With DFT-LDA, we obtain for a nanosheet of BiSb3SeTe5 (+2% uniaxial strain in its plane, at right angles to a shortest lattice vector) (remark: doubtful) an ionization potential of 5.33 eV.
With r²SCAN, we obtain for ScPbIO6 in P312 (on the lattice of GaPbIO6) a bulk modulus of 126 GPa.